WOs2Sn (P4/mmm) by PET-OMAD-S (machine-learned potential) → V/N 15.7 Å³ per atom
AuAgS2 (C2/m) by PBEsol → V/N 19.6 Å³ per atom
AlGaMgO4 (Imma) by vdW-DF-cx → V/N 10.3 Å³ per atom
Ge5Se3S3 (Cm) by PET-OMat-S (machine-learned potential) → V/N 22.6 Å³ per atom